Crystal  Space group  Theory  Remark  Formation energy referenced to the P-62m phases of Zr6AlAs2 and Hf6AlAs2 [meV atom⁻¹]
Hf4Zr2AlAs2  Amm2, No. 38  LAK  doubtful: it includes the strain energy of another functional's geometry  37.69